Calculated properties

O-O dimer formed by self-trapped holes (peroxide, defect charge +2) in a-InGaZnO₄ prepared at a cooling rate of 270 K/ps, on atoms within a few Å of an O site at the top of the valence band, originally bonded to Zn at 1.94 Å, Zn at 1.99 Å, Zn at 2.00 Å, In at 2.22 Å / HSE06 hybrid DFT (remark: a learned potential made the glass; not checked against measurements, and a related check on crystals missed; one site in one model) / (0/+2) charge transition level below the CBM 1.73 eV / (0/+2) charge transition level above the VBM 0.88 eV